Computed values

Within PBE+D3(BJ), a neutral Ga vacancy (site 2 of 2) in gamma-GaSe [R3m] (under -1% of biaxial strain in the (0001) plane, 28-atom cell, Ga-rich) is found to have a formation enthalpy of 2.4 eV. B1 ZnO (110) (4.6 Å thick film) was studied in BLYP (remark: doubtful: it includes the strain energy of another functional's geometry), where its surface energy equals 1.3 J m-2. Within DFT (PBEsol), orthorhombic VTi2Zr2N5 [Imm2] is found to have a volume of 10 Å^3/atom. tetragonal ErCsS4 [P4/nbm] was studied in DFT (PBEsol) (remark: not the ground state), where its E_form equals -1.3 eV per atom. Within DFT (PBEsol), a neutral missing Os atom in Cr3Si-type OsMo3 (calculated in a cell of 32 atoms) is found to have a D(E) averaged from about 0.4 eV below to about 0.4 eV above E_F of 0.960 states/eV per atom. Experiment gives Ag (Fm-3m) a work function of 4.6 eV. Within DFT-LDA, 2H-Ag (11-20) (4.4 Å thick film) is found to have a work function of 4.7 eV. α-cristobalite GeO2 (100) (7.4 Å thick film) was studied in MACE-MPA-0+D3(BJ) (machine-learned potential), where its surface energy equals 0.6 J m-2. Within RPBE, orthorhombic GeSiO4 [C2221] is found to have a theoretical VBM–CBM gap of 4.6 eV. In the lab, bulk WB (I41/amd) shows a band gap of 0 eV (a metal, no gap). The (110) surface of α-WB [I41/amd] (5.5 Å film) was studied in r2SCAN meta-GGA, where its theoretical VBM–CBM gap equals 0.0 eV. Within PBE+D3(BJ), trigonal GaIn3Se2TeS [P31m] is found to have a m_e* of 0.09 m0. Within DFT (PBE), Sc at the Ti position in B27 TiSi (12.5% Sc doping) is found to have a unit cell dimension a of 6.629 angstrom, a cell length b of 3.648 angstrom, a lattice parameter c of 5.054 angstrom, an avg. dopant–NN distance (7 neighbors) of 2.687 angstrom and a change in cell volume per atom of 2.448 %. The (100) surface of TaNbC2 [C2/m] (6.3 Å film) was studied in DFT (PBEsol), where its work function equals 4.2 eV. monoclinic Pb3S2Se [C2/m] was studied in PET-MAD-S 1.6 (machine-learned potential) (remark: without LO-TO splitting), where its highest phonon wavenumber at q = 0 (without LO–TO splitting) equals 218 cm-1. tetragonal GaIn2AlAs4 [P-42m] was studied in DFT (PBE), where its volume equals 26 Å^3/atom. A neutral missing Hf atom (6-fold site) in rhombohedral Hf7Ba2O16 [R-3] (calculated in a cell of 25 atoms) was studied in optB88-vdW, where its net spin magnetization integrated over the cell equals 4 μB and its max. atomic spin moment m_s equals 0.507 μB. Within HSE06@PBE, a 2D slab of monoclinic MoWS2Te2 [Cm] (layer count 2) is found to have a theoretical smallest valence-to-conduction band gap at the same k-point of 1.634 eV.